Simulation summary

Cr1 Ga1 O3 (space group R32), under biaxial strain of +0.75% in the (0001) plane / DFT (PBEsol) / unit-cell parameter a: 5.034 Å / lattice parameter c: 13.24 Å / crystallographic density Dx: 5.821 g/cm^3 / average nearest-neighbor distance ⟨dNN⟩: 1.953 Å / minimum distance from O to its nearest neighbors: 1.943 Å / maximum distance from O to its first-shell neighbors: 2.068 Å
Ge1 Sn1 (space group Imm2), under uniaxial strain of +2.4% in the [010] direction / DFT (r2SCAN) / unit-cell parameter a: 4.315 Å / b-axis lattice constant: 4.438 Å / lattice parameter c: 18.30 Å / crystallographic density Dx: 5.441 g/cm^3 / average nearest-neighbor distance ⟨dNN⟩: 2.625 Å / minimum distance from Sn to its nearest neighbors: 2.655 Å